Within r²SCAN, TaAl3 (I4/mmm) (D022 structure, in tension along [100], other stresses relaxed) (remark: not checked against measurements; approximate; only a few wavevectors were tested) is found to have an ideal strength (true stress, limited by phonon instability) of 23.1 GPa and an engineering strain at which the crystal first becomes unstable in tension of 13.5 %.

Within HSE06 on r2SCAN geometries, an O atom (bonded to 3 In and 1 Zn; 3.23 Å from the defect) at an O vacancy (charge +2; the missing O was bonded to 1 In and 2 Ga; nearest metals Ga at 1.9 Å, In at 2.0 Å, Ga at 2.2 Å, In at 2.9 Å and Ga at 3.6 Å) in a-In–Ga–Zn–O with cation ratio In:Ga:Zn = 2:3:1 (remark: such values missed their lab check; a learned potential made the glass; includes a lasting rearrangement of the glass; the sign means little, as η is near 1) is found to have a C_Q (e²qQ/h) of ¹⁷O of -1.64 MHz.

Interstitial Ni at the As core of the Lomer edge dislocation in GaAs (F-43m) (Burgers vector 1/2⟨110⟩, line along ⟨110⟩, glide plane (001), core structure: 5/7 ring, one defect per 16.0 Å of line) was studied in dielectric-dependent r2SCAN hybrid on r2SCAN geometries (remark: the same calculation in r2SCAN missed its lab check in Si; the crystal between the cell's cores is strongly sheared), where its defect–dislocation interaction energy at defect charge q = 0, with attraction counted as positive equals 0.64 eV.

Nickel incorporated on the silicon sublattice in NbSi2 (#180) was studied in RPBE on r2SCAN geometries (remark: not checked against measurements), where its solution energy of Ni relative to bulk Ni and bulk Si equals 0.83 eV.

Within ωB97M(2) with measured sublimation enthalpies and rev-vdW-DF2's formation energy of the solid, the reaction Ti(N(CH3)2)3Cp(g) + 5/2 SiH2Cl2(g) → TiSi2(s) + CpH(g) + 3 CH3NCH2(g) + 1/2 SiCl2(g) + 3/2 H2(g) + 4 HCl(g) (remark: the same calculation in ωB97M-V missed its lab check) is found to have a ΔH_rxn(298 K) of 7.25 eV.

Within HSE06, O vacancy decorated with 2 H atoms near the amorphous HfO2/amorphous Al2O3 interface (depth in a-Al2O3 = 0.1 Å, relative to interface 1) (remark: one site in one model; a metastable level; the passivant doesn't stay bonded at the defect; a nearby site is lower; a lower state of another sort isn't counted; this method missed its lab check) is found to have an E_t − E_v (+3/+2), a-HfO2 of 0.69 eV.

Within r²SCAN, a regular Ga–O bond near the a-SiO2/β-Ga2O3(-201) interface (0.0 Å into the β-Ga2O3 from interface 1, total charge 0, reaction: Ga-O + HF → Ga-F + H-O) (remark: one path at one site in one model; may include a change elsewhere in the stack; not checked against measurements) is found to have an energy change from the isolated neutral site and gaseous HF to the initial state of 0.03 eV and a final-state energy, E_FS, with the bare neutral site and HF in the gas phase as the energy zero of 0.15 eV.

Within ωB97M-V/SMD//B3LYP-D4, the second transition state in the aqueous cleavage of the Si-O bond of Si(CH3)(OH)2-OSiH3 (a cluster model of a low-k organosilicate) by HF (1 further explicit water, etchant at 1 mol/L, associative path; at this point: Si-O breaks and 2 H transfers) is found to have a Si(central)–O(leaving) Wiberg index of 0.49, an intrinsic atomic orbital partial charge on the central silicon atom of 1.83 e and an IAO atomic charge on the departing O atom of -1.02 e.